First-principles data

Ba3Zn5In2O11 (F-43m), neutral Zn vacancy, Zn-rich by r2SCAN → ΔEf 5.63 eV
ScGaO3 (C2/m), neutral O vacancy, O-rich by r2SCAN → ΔEf 4.82 eV
TcRhAl2 (Fm-3m, no. 225), neutral Al-site vacancy, at the Al-rich extreme by r2SCAN → ΔEf 3.16 eV
TlYTe2 (R-3m, no. 166), neutral Te-site vacancy, at the Te-rich extreme by r2SCAN+rVV10 → ΔEf 3.85 eV
CuHg2InSe4 (Cm, no. 8), neutral Cu-site vacancy, at the Cu-rich extreme by r2SCAN → ΔEf 0.59 eV
Mg2PdCd2 (I4/mmm), neutral Cd vacancy, Cd-rich by r2SCAN → ΔEf 0.47 eV
Sr3Al3Ge2SbO14 (P321, no. 150), neutral Al-site vacancy, at the Al-rich extreme by r2SCAN → ΔEf 12.68 eV
Zn3Al2Te6 (P1, no. 1), neutral Al-site vacancy, at the Al-rich extreme by r2SCAN+rVV10 → ΔEf 2.56 eV
Pr2MgIr2 (Immm, no. 71), neutral Pr-site vacancy, at the Pr-rich extreme by r2SCAN → ΔEf 3.08 eV
Sr3Si2As4 (C2/c, no. 15), neutral Sr-site vacancy, at the Sr-rich extreme by r2SCAN → ΔEf 5.18 eV
HgCd4S5 (R3m, no. 160), neutral S-site vacancy, at the S-rich extreme by HSE06 → ΔEf 1.82 eV
K2Zr(BO3)2 (R-3m, no. 166), neutral O-site vacancy, at the O-rich extreme by r2SCAN → ΔEf 6.71 eV
Sc2WO6 (Pbcn, no. 60), neutral W-site vacancy, at the W-rich extreme by r2SCAN → ΔEf 16.07 eV
La2AlN3 (C2/c, no. 15), neutral N-site vacancy, at the N-rich extreme by r2SCAN → ΔEf 3.64 eV
HgCd4Te5 (I-4), neutral Hg vacancy, Hg-rich by r2SCAN+rVV10 → ΔEf 1.95 eV
LaAg2 (Imma, no. 74), neutral La-site vacancy, at the La-rich extreme by r2SCAN → ΔEf 2.45 eV
Ba4In2Te2S5 (P4/mbm), neutral S vacancy, S-rich by r2SCAN → ΔEf 2.53 eV
Ti3Si (Cmcm), neutral Ti vacancy, Ti-rich by PBEsol → ΔEf 2.70 eV
AgHg2AlTe4 (I-42m, no. 121), neutral Te-site vacancy, at the Te-rich extreme by r2SCAN+rVV10 → ΔEf 1.80 eV
Al2WO6 (P-31m, no. 162), neutral Al-site vacancy, at the Al-rich extreme by r2SCAN+U → ΔEf 11.47 eV
PbTiTeO6 (P312, no. 149), neutral O-site vacancy, at the O-rich extreme by r2SCAN → ΔEf 2.57 eV
V2InN (P63/mmc, no. 194), neutral In-site vacancy, at the In-rich extreme by PBEsol → ΔEf 1.02 eV
K2ZrO3 (Pnma, no. 62), neutral O-site vacancy, at the O-rich extreme by r2SCAN → ΔEf 6.00 eV
BiScSe (Pnma, no. 62), neutral Se-site vacancy, at the Se-rich extreme by r2SCAN → ΔEf 4.43 eV
HgIn4Te3 (P2/c, no. 13), neutral In-site vacancy, at the In-rich extreme by r2SCAN+rVV10 → ΔEf 0.47 eV
MnSiO3 clinopyroxene, neutral O-site vacancy, at the O-rich extreme by r2SCAN+U → ΔEf 5.78 eV
Sr2PdSn6 (Cmce, no. 64), neutral Sr-site vacancy, at the Sr-rich extreme by r2SCAN → ΔEf 3.30 eV
LiGeSbTe3 (P3m1, no. 156), neutral Te-site vacancy, at the Te-rich extreme by r2SCAN+rVV10 → ΔEf 1.68 eV
AgCuZnSnTe4 (I-4), neutral Zn vacancy, Zn-rich by r2SCAN → ΔEf 1.48 eV
YTi5N4 (C2/m, no. 12), neutral N-site vacancy, at the N-rich extreme by r2SCAN → ΔEf 3.94 eV
Ba2ScSbO6 (Fm-3m, no. 225), neutral Sb-site vacancy, at the Sb-rich extreme by r2SCAN+rVV10 → ΔEf 12.12 eV
YPdZn (Pnma), neutral Zn vacancy, Zn-rich by r2SCAN → ΔEf 1.56 eV